Relaxed structures from a DFT study of P substituting for Ni at the (111) twin boundary in MnP-type NiSi

They can include metastable forms and reference structures, such as a clean host or a free molecule. Learned potentials proposed many of the starting structures, and made any amorphous part.

A periodic cell (Ni119PSi120), relaxed in r2SCAN with the first 42 atoms held:
240
Lattice="10.3848 6.2326 0 -7.9396 6.2326 0 0 0 25.4229" pbc="T T T"
Ni 0.103 1.314 0
Ni -0.793 5.013 0
Ni 5.316 5.013 0
Ni -1.729 7.547 0
Ni 4.38 7.547 0
Ni 3.484 11.246 0
Si -4.029 7.242 1.133
Si 2.079 7.241 1.133
Si 8.188 7.241 1.133
Ni 2.18 2.553 1.3
Si -0.035 3.245 1.3
Si -2.482 4.264 1.333
Si 3.626 4.264 1.333
Ni 0.349 8.785 1.3
Ni 6.457 8.785 1.3
Si -1.867 9.478 1.3
Si 4.241 9.478 1.3
Si 1.794 10.497 1.333
Ni -4.705 5.041 1.553
Ni 1.403 5.041 1.553
Ni 7.512 5.041 1.553
Si -6.441 6.582 1.653
Si -0.333 6.581 1.653
Si 5.776 6.581 1.653
Si -6.441 6.582 23.769
Si -0.333 6.581 23.769
Si 5.776 6.581 23.769
Ni -4.705 5.041 23.87
Ni 1.403 5.041 23.87
Ni 7.512 5.041 23.87
Ni 2.18 2.553 24.123
Si -0.035 3.245 24.123
Si -2.482 4.264 24.09
Si 3.626 4.264 24.09
Ni 0.349 8.785 24.123
Ni 6.457 8.785 24.123
Si -1.867 9.478 24.123
Si 4.241 9.478 24.123
Si 1.794 10.497 24.09
Si -4.029 7.242 24.29
Si 2.079 7.241 24.29
Si 8.188 7.241 24.29
Ni -2.551 6.248 2.481
Ni 3.557 6.249 2.476
Ni 9.663 6.246 2.481
Ni -1.696 2.527 2.754
Ni -3.525 8.758 2.754
Ni 2.579 8.759 2.751
Si 2.138 2.17 3.494
Si 0.307 8.407 3.498
Si 6.419 8.407 3.498
Ni 0.43 3.695 3.66
Ni -1.402 9.927 3.667
Ni 4.707 9.928 3.654
Si -4.284 5.476 3.801
Si 1.82 5.482 3.797
Si 7.931 5.477 3.805
Si -1.819 4.5 3.882
Si 4.289 4.501 3.872
Si 2.454 10.727 3.881
Ni -6.519 6.236 3.992
Ni -0.41 6.242 3.996
Ni 5.701 6.242 3.991
Si -0.297 1.536 4.236
Si -2.131 7.766 4.246
Si 3.978 7.769 4.228
Ni -4.384 7.475 4.972
Ni 1.72 7.479 4.979
Ni 7.836 7.478 4.979
Ni -3.533 3.74 5.229
Ni 2.57 3.737 5.214
Ni 0.741 9.969 5.234
Si 0.312 3.438 5.943
Si 4.585 9.664 5.931
Si -1.512 9.668 5.953
Ni 4.717 4.965 6.15
Ni -1.395 4.969 6.168
Ni 2.879 11.189 6.165
Si -6.107 6.718 6.293
Si -0.001 6.731 6.306
Si 6.112 6.731 6.297
Si -3.646 5.73 6.381
Si 2.457 5.725 6.363
Si 8.568 5.729 6.385
Ni -0.42 1.263 6.52
Ni -2.259 7.499 6.539
Ni 3.855 7.495 6.505
Si -2.122 2.797 6.736
Si 3.979 2.801 6.705
Si 2.148 9.019 6.742
Ni 1.717 2.479 7.436
Ni 6.007 8.736 7.426
Ni -0.107 8.716 7.458
Ni -5.364 4.966 7.696
Ni 0.734 4.981 7.705
Ni 6.848 4.979 7.713
Si 4.593 4.672 8.438
Si 2.765 10.91 8.449
Si -1.512 4.693 8.458
Ni 2.875 6.211 8.643
Ni -3.242 6.21 8.706
Ni 8.987 6.211 8.691
Si 0.008 1.73 8.805
Si -5.493 6.959 8.849
Si 6.765 7.001 8.843
Si -1.819 7.966 8.822
Si 4.296 7.963 8.773
Si 0.637 6.975 8.896
Ni -2.229 2.535 9.02
Ni 3.863 2.501 8.969
Ni 2.031 8.754 9.032
Si -3.958 4.037 9.195
Si 2.155 4.034 9.163
Si 0.316 10.275 9.199
Ni 4.153 9.91 9.938
Ni -0.111 3.699 9.954
Ni 5.974 3.709 9.97
Ni 5.044 6.228 10.117
Ni -7.221 6.201 10.206
Ni -1.106 6.217 10.216
Si 2.801 5.965 10.941
Si -3.337 5.844 11.05
Si 8.891 5.882 11.04
Ni -5.097 7.365 11.081
Ni 7.157 7.429 11.119
Ni 1.042 7.422 11.173
Si 4.335 2.79 11.26
Si 0.637 1.945 11.375
Si -1.799 2.991 11.402
Ni -4.027 3.65 11.403
Ni 2.068 3.692 11.389
Si -1.167 8.198 11.391
Si 4.921 8.153 11.368
Si 2.486 9.241 11.39
Ni 0.283 9.91 11.404
Si -5.761 5.19 11.577
Si 0.348 5.233 11.579
Si 6.506 5.261 11.563
Ni -1.059 1.218 12.711
P 3.673 4.528 12.711
Ni -1.944 4.913 12.711
Ni -2.866 7.406 12.712
Ni 3.208 7.482 12.711
Ni 2.329 11.151 12.71
Si -5.761 5.19 13.846
Si 0.348 5.233 13.845
Si 6.505 5.261 13.86
Si 0.637 1.944 14.047
Si -1.8 2.99 14.02
Ni -4.027 3.649 14.02
Ni 2.068 3.691 14.033
Si -1.167 8.197 14.032
Si 2.486 9.241 14.032
Ni 0.282 9.909 14.018
Si 4.921 8.153 14.053
Si 4.334 2.789 14.164
Ni -5.098 7.364 14.342
Ni 1.042 7.422 14.25
Ni 7.157 7.429 14.304
Si -3.337 5.843 14.373
Si 8.891 5.882 14.382
Si 2.801 5.964 14.482
Ni -7.222 6.2 15.218
Ni -1.107 6.216 15.207
Ni 5.043 6.228 15.306
Ni -0.112 3.698 15.468
Ni 5.974 3.708 15.453
Ni 4.153 9.909 15.484
Si -3.958 4.036 16.227
Si 0.316 10.274 16.223
Si 2.155 4.033 16.259
Ni -2.229 2.534 16.402
Ni 2.032 8.753 16.39
Ni 3.863 2.501 16.454
Si 0.637 6.974 16.527
Si 0.007 1.729 16.618
Si -5.493 6.959 16.574
Si 6.765 7.001 16.58
Si -1.819 7.965 16.601
Ni -3.242 6.209 16.718
Ni 8.986 6.21 16.731
Si 4.295 7.963 16.65
Ni 2.874 6.21 16.78
Si -1.512 4.692 16.965
Si 4.593 4.672 16.985
Si 2.765 10.909 16.974
Ni -5.363 4.966 17.727
Ni 0.735 4.981 17.718
Ni 6.849 4.979 17.709
Ni 1.716 2.479 17.987
Ni -0.107 8.715 17.965
Ni 6.007 8.735 17.997
Si -2.122 2.797 18.686
Si 3.978 2.8 18.719
Si 2.148 9.018 18.681
Ni -0.42 1.262 18.904
Ni -2.26 7.498 18.884
Ni 3.855 7.494 18.918
Si -3.646 5.73 19.041
Si 8.567 5.729 19.038
Si 2.457 5.725 19.06
Si -6.107 6.718 19.13
Si -0.001 6.731 19.117
Si 6.111 6.73 19.125
Ni -1.395 4.969 19.254
Ni 4.717 4.965 19.273
Ni 2.879 11.189 19.258
Si 0.311 3.437 19.48
Si -1.513 9.668 19.47
Si 4.585 9.664 19.492
Ni -3.533 3.74 20.193
Ni 2.569 3.737 20.209
Ni 0.74 9.969 20.188
Ni 1.72 7.478 20.445
Ni 7.835 7.478 20.444
Ni -4.385 7.474 20.451
Si -0.297 1.536 21.187
Si -2.132 7.767 21.177
Si 3.978 7.769 21.194
Ni -6.519 6.236 21.43
Ni -0.411 6.243 21.426
Ni 5.701 6.242 21.431
Si -1.819 4.5 21.54
Si 2.455 10.727 21.542
Si 4.289 4.501 21.55
Si -4.284 5.475 21.622
Si 1.82 5.482 21.626
Si 7.931 5.477 21.618
Ni 0.429 3.695 21.764
Ni -1.403 9.927 21.756
Ni 4.707 9.927 21.771
Si 2.137 2.17 21.93
Si 0.306 8.408 21.925
Si 6.419 8.406 21.925
Ni -1.696 2.527 22.669
Ni -3.525 8.758 22.669
Ni 2.579 8.759 22.672
Ni -2.551 6.248 22.942
Ni 3.556 6.248 22.946
Ni 9.663 6.246 22.941

A periodic cell (Ni119PSi120), relaxed in r2SCAN with the first 42 atoms held:
240
Lattice="10.3848 6.2326 0 -7.9396 6.2326 0 0 0 25.4229" pbc="T T T"
Ni 0.103 1.314 0
Ni -0.793 5.013 0
Ni 5.316 5.013 0
Ni -1.729 7.547 0
Ni 4.38 7.547 0
Ni 3.484 11.246 0
Si -4.029 7.242 1.133
Si 2.079 7.241 1.133
Si 8.188 7.241 1.133
Ni 2.18 2.553 1.3
Si -0.035 3.245 1.3
Si -2.482 4.264 1.333
Si 3.626 4.264 1.333
Ni 0.349 8.785 1.3
Ni 6.457 8.785 1.3
Si -1.867 9.478 1.3
Si 4.241 9.478 1.3
Si 1.794 10.497 1.333
Ni -4.705 5.041 1.553
Ni 1.403 5.041 1.553
Ni 7.512 5.041 1.553
Si -6.441 6.582 1.653
Si -0.333 6.581 1.653
Si 5.776 6.581 1.653
Si -6.441 6.582 23.769
Si -0.333 6.581 23.769
Si 5.776 6.581 23.769
Ni -4.705 5.041 23.87
Ni 1.403 5.041 23.87
Ni 7.512 5.041 23.87
Ni 2.18 2.553 24.123
Si -0.035 3.245 24.123
Si -2.482 4.264 24.09
Si 3.626 4.264 24.09
Ni 0.349 8.785 24.123
Ni 6.457 8.785 24.123
Si -1.867 9.478 24.123
Si 4.241 9.478 24.123
Si 1.794 10.497 24.09
Si -4.029 7.242 24.29
Si 2.079 7.241 24.29
Si 8.188 7.241 24.29
Ni -2.556 6.244 2.486
Ni 3.554 6.246 2.482
Ni 9.664 6.247 2.481
Ni -1.697 2.526 2.753
Ni -3.525 8.757 2.757
Ni 2.58 8.754 2.756
Si 2.14 2.17 3.498
Si 0.306 8.397 3.497
Si 6.417 8.406 3.5
Ni 0.429 3.692 3.662
Ni -1.401 9.922 3.665
Ni 4.705 9.921 3.665
Si -4.288 5.473 3.806
Si 1.821 5.476 3.805
Si 7.927 5.479 3.804
Si -1.826 4.492 3.888
Si 4.287 4.498 3.878
Si 2.452 10.729 3.87
Ni -6.52 6.238 3.996
Ni -0.412 6.235 4
Ni 5.696 6.24 3.992
Si -0.302 1.534 4.239
Si -2.132 7.764 4.249
Si 3.972 7.759 4.244
Ni -4.384 7.472 4.981
Ni 1.716 7.468 4.989
Ni 7.826 7.477 4.984
Ni -3.545 3.735 5.246
Ni 2.569 3.736 5.225
Ni 0.736 9.962 5.22
Si 0.311 3.432 5.943
Si 4.58 9.648 5.944
Si -1.515 9.67 5.952
Ni 2.874 11.183 6.141
Ni -1.4 4.955 6.172
Ni 4.714 4.97 6.155
Si -6.108 6.714 6.304
Si -0.009 6.717 6.314
Si 6.106 6.729 6.307
Si -3.648 5.727 6.398
Si 2.451 5.716 6.397
Si 8.562 5.721 6.376
Ni -0.425 1.256 6.52
Ni -2.266 7.493 6.542
Ni 3.843 7.484 6.536
Si -2.136 2.786 6.746
Si 3.98 2.804 6.723
Si 2.136 9.015 6.736
Ni 1.72 2.484 7.442
Ni -0.115 8.709 7.452
Ni 5.983 8.711 7.463
Ni -5.373 4.952 7.686
Ni 0.73 4.967 7.723
Ni 6.847 4.981 7.718
Si 4.592 4.693 8.44
Si 2.727 10.887 8.406
Si -1.543 4.697 8.461
Ni 2.861 6.193 8.727
Ni 8.945 6.197 8.682
Si -0.002 1.72 8.785
Ni -3.279 6.232 8.759
Si -5.496 6.958 8.845
Si -1.824 7.949 8.817
Si 4.271 7.952 8.822
Si 0.633 6.969 8.885
Si 6.733 6.979 8.903
Ni -2.251 2.526 9.027
Ni 3.871 2.523 8.986
Ni 2.028 8.744 9.032
Si -3.974 4.035 9.2
Si 2.156 4.019 9.196
Si 0.317 10.266 9.204
Ni -0.133 3.688 9.946
Ni 6.006 3.698 9.924
Ni 4.136 9.944 9.93
Ni -7.281 6.18 10.102
Ni -1.08 6.202 10.223
Ni 4.996 6.214 10.231
Si -3.304 5.903 11.044
Si 8.869 5.888 11.046
Si 2.789 5.822 11.074
Ni 1.063 7.381 11.151
Ni 7.131 7.439 11.166
Si 0.499 1.908 11.283
Si -1.858 3.027 11.412
Si 4.413 3.166 11.408
Ni 2.123 3.506 11.396
Ni -4.084 3.773 11.431
Si -1.15 8.179 11.38
Si 4.916 8.222 11.374
Si 2.476 9.207 11.407
Ni 0.266 9.912 11.422
Si 0.391 5.17 11.583
Si 6.467 5.222 11.59
Si -5.877 5.272 11.551
P -5.024 7.559 12.071
Ni -1.067 1.237 12.724
Ni -1.962 4.953 12.722
Ni 3.237 7.444 12.713
Ni -2.858 7.493 12.731
Ni 2.335 11.156 12.709
Ni 4.19 4.96 12.778
Si -5.771 5.218 13.842
Si 0.364 5.25 13.842
Si 6.495 5.245 13.86
Si -1.814 3.015 14.025
Ni -4.031 3.697 14.025
Ni 2.081 3.705 14.015
Si 4.928 8.2 14.048
Si 2.487 9.222 14.012
Ni 0.281 9.933 14.024
Si 0.619 1.98 14.078
Si 4.336 3.072 14.094
Si -1.159 8.228 14.07
Ni 1.048 7.436 14.284
Ni 7.152 7.44 14.282
Ni -5.038 7.461 14.273
Si -3.317 5.87 14.411
Si 2.775 5.901 14.398
Si 8.899 5.903 14.383
Ni -7.207 6.226 15.233
Ni -1.102 6.233 15.207
Ni 5.01 6.224 15.214
Ni -0.131 3.723 15.471
Ni 6.01 3.726 15.507
Ni 4.145 9.94 15.477
Si -3.963 4.056 16.232
Si 2.154 4.054 16.224
Si 0.332 10.3 16.232
Ni -2.246 2.543 16.398
Ni 3.871 2.526 16.408
Ni 2.036 8.775 16.394
Si 0.641 6.989 16.538
Si 6.745 6.991 16.535
Si 0.003 1.749 16.615
Si -5.482 6.993 16.563
Si -1.818 7.973 16.62
Si 4.283 7.971 16.611
Ni -3.237 6.227 16.733
Ni 2.871 6.225 16.73
Ni 8.976 6.233 16.73
Si -1.517 4.701 16.971
Si 4.591 4.698 16.98
Si 2.758 10.934 16.979
Ni -5.371 4.992 17.713
Ni 0.74 4.988 17.711
Ni 6.852 4.993 17.716
Ni 1.721 2.501 17.972
Ni -0.107 8.731 17.968
Ni 5.994 8.73 17.967
Si -2.13 2.801 18.682
Si 3.981 2.802 18.689
Si 2.15 9.036 18.681
Ni -0.423 1.273 18.897
Ni -2.256 7.5 18.897
Ni 3.853 7.502 18.895
Si -3.651 5.733 19.044
Si 2.459 5.737 19.039
Si 8.571 5.738 19.041
Si -6.109 6.739 19.122
Si 0.001 6.736 19.112
Si 6.11 6.738 19.115
Ni -1.396 4.973 19.255
Ni 4.715 4.972 19.261
Ni 2.885 11.204 19.263
Si 0.311 3.444 19.475
Si -1.517 9.673 19.473
Si 4.59 9.673 19.474
Ni -3.536 3.742 20.192
Ni 2.57 3.746 20.19
Ni 0.74 9.978 20.188
Ni -4.384 7.482 20.443
Ni 1.721 7.485 20.438
Ni 7.831 7.484 20.442
Si -0.298 1.54 21.182
Si -2.13 7.772 21.182
Si 3.976 7.771 21.181
Ni -6.517 6.244 21.429
Ni -0.41 6.246 21.423
Ni 5.698 6.245 21.424
Si -1.819 4.502 21.54
Si 4.286 4.502 21.543
Si 2.455 10.733 21.542
Si -4.286 5.482 21.621
Si 1.822 5.486 21.619
Si 7.93 5.483 21.618
Ni 0.431 3.699 21.759
Ni -1.402 9.931 21.757
Ni 4.705 9.93 21.758
Si 2.141 2.179 21.924
Si 0.309 8.412 21.923
Si 6.415 8.409 21.925
Ni -1.695 2.529 22.668
Ni -3.526 8.761 22.669
Ni 2.582 8.76 22.669
Ni -2.551 6.249 22.942
Ni 3.557 6.249 22.943
Ni 9.664 6.249 22.94

A periodic cell (Ni119PSi120), relaxed in r2SCAN with the first 42 atoms held:
240
Lattice="10.3848 6.2326 0 -7.9396 6.2326 0 0 0 25.4229" pbc="T T T"
Ni 0.103 1.314 0
Ni -0.793 5.013 0
Ni 5.316 5.013 0
Ni -1.729 7.547 0
Ni 4.38 7.547 0
Ni 3.484 11.246 0
Si -4.029 7.242 1.133
Si 2.079 7.241 1.133
Si 8.188 7.241 1.133
Ni 2.18 2.553 1.3
Si -0.035 3.245 1.3
Si -2.482 4.264 1.333
Si 3.626 4.264 1.333
Ni 0.349 8.785 1.3
Ni 6.457 8.785 1.3
Si -1.867 9.478 1.3
Si 4.241 9.478 1.3
Si 1.794 10.497 1.333
Ni -4.705 5.041 1.553
Ni 1.403 5.041 1.553
Ni 7.512 5.041 1.553
Si -6.441 6.582 1.653
Si -0.333 6.581 1.653
Si 5.776 6.581 1.653
Si -6.441 6.582 23.769
Si -0.333 6.581 23.769
Si 5.776 6.581 23.769
Ni -4.705 5.041 23.87
Ni 1.403 5.041 23.87
Ni 7.512 5.041 23.87
Ni 2.18 2.553 24.123
Si -0.035 3.245 24.123
Si -2.482 4.264 24.09
Si 3.626 4.264 24.09
Ni 0.349 8.785 24.123
Ni 6.457 8.785 24.123
Si -1.867 9.478 24.123
Si 4.241 9.478 24.123
Si 1.794 10.497 24.09
Si -4.029 7.242 24.29
Si 2.079 7.241 24.29
Si 8.188 7.241 24.29
Ni -2.554 6.245 2.482
Ni 3.555 6.246 2.483
Ni 9.665 6.249 2.482
Ni -1.693 2.525 2.758
Ni -3.528 8.759 2.753
Ni 2.584 8.757 2.754
Si 2.138 2.172 3.498
Si 0.311 8.409 3.499
Si 6.42 8.405 3.502
Ni 0.427 3.692 3.671
Ni -1.399 9.93 3.661
Ni 4.706 9.924 3.668
Si -4.284 5.473 3.806
Si 1.819 5.476 3.801
Si 7.933 5.483 3.808
Si -1.823 4.496 3.885
Si 4.287 4.497 3.882
Si 2.455 10.731 3.879
Ni -6.516 6.238 3.995
Ni -0.411 6.24 3.995
Ni 5.699 6.239 3.996
Si -2.127 7.771 4.231
Si 3.98 7.766 4.242
Si -0.3 1.531 4.252
Ni -4.382 7.473 4.975
Ni 1.726 7.476 4.977
Ni 7.831 7.478 4.992
Ni -3.537 3.734 5.242
Ni 2.567 3.736 5.229
Ni 0.742 9.978 5.231
Si -1.52 9.677 5.942
Si 0.313 3.434 5.957
Si 4.592 9.658 5.951
Ni -1.39 4.96 6.17
Ni 4.705 4.965 6.167
Ni 2.888 11.195 6.161
Si -6.105 6.726 6.3
Si -0.002 6.735 6.298
Si 6.11 6.72 6.311
Si -3.643 5.727 6.388
Si 2.446 5.726 6.375
Si 8.575 5.73 6.399
Ni -0.419 1.268 6.545
Ni -2.251 7.496 6.513
Ni 3.85 7.489 6.532
Si 3.981 2.789 6.72
Si 2.15 9.03 6.732
Si -2.132 2.791 6.752
Ni -0.106 8.742 7.44
Ni 1.714 2.481 7.46
Ni 5.998 8.708 7.46
Ni -5.363 4.969 7.706
Ni 0.729 4.986 7.733
Ni 6.85 4.977 7.722
Si 4.595 4.67 8.445
Si 2.767 10.919 8.445
Si -1.524 4.668 8.456
Ni -3.239 6.209 8.706
Ni 2.866 6.199 8.682
Ni 8.993 6.225 8.717
Si 0.013 1.755 8.85
Si 0.639 7.01 8.84
Si 4.292 7.944 8.815
Si -1.829 7.989 8.779
Si -5.463 6.975 8.851
Si 6.749 6.972 8.898
Ni -2.24 2.524 9.041
Ni 3.886 2.511 8.997
Ni 2.046 8.763 9.016
Si -3.956 4.034 9.202
Si 2.184 4.028 9.164
Si 0.333 10.286 9.206
Ni 5.993 3.712 9.946
Ni 4.158 9.911 9.939
Ni -0.115 3.719 10.02
Ni -1.106 6.248 10.109
Ni -7.176 6.194 10.187
Ni 5.004 6.178 10.211
Si 2.794 6.137 10.971
Si -3.275 5.814 11.064
Si 8.907 5.886 11.057
Ni -5.005 7.308 11.062
Ni 7.168 7.415 11.148
Ni 1.008 7.497 11.118
Si 4.37 2.857 11.335
Si 0.701 1.873 11.409
Si -1.785 2.981 11.437
Ni -3.994 3.636 11.407
Si -1.184 8.203 11.381
Si 4.931 8.174 11.38
Si 2.487 9.255 11.405
Ni 0.261 9.932 11.412
P 1.902 3.915 11.49
Si -5.724 5.172 11.579
Si 6.485 5.237 11.593
Si 0.171 5.428 11.654
Ni 3.975 4.818 12.541
Ni -1.028 1.217 12.727
Ni -2.875 7.417 12.723
Ni 3.223 7.48 12.739
Ni 2.339 11.159 12.729
Ni -1.952 4.895 12.784
Si -5.759 5.229 13.845
Si 6.465 5.236 13.851
Si 0.333 5.276 13.903
Si 4.282 2.986 13.995
Ni -4.028 3.682 14.025
Ni 2.048 3.714 13.964
Si 2.471 9.24 14.035
Ni 0.257 9.913 14.022
Si 0.645 1.944 14.077
Si -1.813 2.958 14.051
Si -1.2 8.207 14.059
Si 4.923 8.197 14.066
Ni -5.083 7.433 14.277
Ni 1.034 7.443 14.302
Ni 7.138 7.42 14.304
Si -3.357 5.889 14.395
Si 2.788 5.896 14.363
Si 8.881 5.882 14.382
Ni -7.221 6.203 15.225
Ni -1.139 6.234 15.244
Ni 5.004 6.225 15.24
Ni -0.145 3.71 15.475
Ni 5.947 3.715 15.454
Ni 4.138 9.942 15.483
Si -3.972 4.056 16.229
Si 2.136 4.052 16.195
Si 0.29 10.284 16.225
Ni -2.265 2.533 16.408
Ni 3.851 2.537 16.399
Ni 2.014 8.776 16.399
Si -5.483 6.99 16.532
Si 0.619 6.993 16.545
Si -0.016 1.734 16.607
Si 6.728 6.991 16.553
Si -1.847 7.99 16.619
Si 4.261 7.974 16.616
Ni -3.256 6.227 16.732
Ni 2.848 6.221 16.707
Ni 8.957 6.22 16.727
Si -1.538 4.692 16.981
Si 4.565 4.691 16.966
Si 2.739 10.925 16.977
Ni -5.384 4.992 17.711
Ni 0.725 4.983 17.701
Ni 6.824 4.987 17.707
Ni 1.702 2.497 17.95
Ni -0.123 8.727 17.974
Ni 5.981 8.73 17.972
Si -2.143 2.798 18.689
Si 3.964 2.797 18.68
Si 2.135 9.033 18.683
Ni -0.436 1.268 18.893
Ni -2.268 7.501 18.897
Ni 3.841 7.501 18.893
Si -3.662 5.734 19.04
Si 2.448 5.733 19.025
Si 8.553 5.731 19.035
Si -6.119 6.741 19.112
Si -0.01 6.73 19.114
Si 6.093 6.736 19.123
Ni -1.405 4.968 19.262
Ni 4.701 4.968 19.255
Ni 2.871 11.205 19.259
Si 0.303 3.439 19.466
Si -1.53 9.674 19.474
Si 4.575 9.676 19.474
Ni -3.549 3.744 20.191
Ni 2.559 3.744 20.183
Ni 0.731 9.976 20.192
Ni -4.394 7.482 20.44
Ni 1.713 7.48 20.437
Ni 7.822 7.48 20.441
Si -0.306 1.539 21.179
Si -2.138 7.771 21.181
Si 3.97 7.769 21.179
Ni -6.525 6.245 21.424
Ni -0.417 6.244 21.424
Ni 5.692 6.243 21.429
Si -1.828 4.499 21.541
Si 4.279 4.498 21.536
Si 2.45 10.733 21.541
Si -4.293 5.484 21.62
Si 1.815 5.482 21.615
Si 7.924 5.482 21.619
Ni 0.422 3.698 21.753
Ni -1.41 9.93 21.757
Ni 4.699 9.93 21.758
Si 2.134 2.18 21.922
Si 0.302 8.409 21.923
Si 6.41 8.41 21.925
Ni -1.698 2.528 22.669
Ni -3.531 8.761 22.669
Ni 2.577 8.76 22.669
Ni -2.554 6.248 22.942
Ni 3.551 6.246 22.937
Ni 9.662 6.248 22.939
